BaMg6Ga4 (P-6m2), neutral Ga vacancy (9-fold site), 33-atom cell / DFT-HSE06 / density of states within about 0.4 eV of the Fermi level: 0.304 states/eV per atom